Simulation summary

Co6Ge2Si in Amm2, (131) surface
functional: DFT-r2SCAN
surface energy σ: 1.6 J m-2

geikielite (MgTiO₃) in R3̄, (101̄7) face
functional: r2SCAN+U
surface energy σ: 1.2 J m-2

GdHgCd₂ in Cmcm, (010) face
functional: DFT-r2SCAN
surface energy σ: 0.7 J m-2

Sc2Ti2N3 in C2/m, (201) surface
functional: DFT-r2SCAN
surface energy σ: 1.6 J m-2

CaAcIn in P6₃/mmc, (213̄0) face
functional: DFT-r2SCAN
surface energy σ: 0.8 J m-2

WC-type HfS, (0001) face
functional: r2SCAN+rVV10
surface energy σ: 2.0 J m-2

Cu₈In₇VSe₈S₈ in C2, (100) face
functional: DFT-r2SCAN
surface energy σ: 0.5 J m-2

SrCaHf₇O₁₆ in R3, (112̄3) face
functional: DFT-r2SCAN
surface energy σ: 1.1 J m-2

RaGe₇N₁₀ in Pc, (100) face
functional: DFT-r2SCAN
surface energy σ: 1.3 J m-2

ZrTa₂B₄ in Immm, (107) face
functional: DFT-r2SCAN
surface energy σ: 3.6 J m-2

Y₂C electride in R3̄m, (101̄4) face
functional: r2SCAN+rVV10
surface energy σ: 1.1 J m-2

Cu₃As in P6₃/mmc, (0001) face
functional: DFT-r2SCAN
surface energy σ: 0.9 J m-2